First-principles data

Formula & Space group & Theory & Calculated smallest direct gap [eV] \\
\hline
lanthanum yttrium oxide (LaYO$_{3}$) & P3m1 & HSE06@PBE & 6.353 \\
ZrWO5 & I4mm & PBEsol & 1.355 \\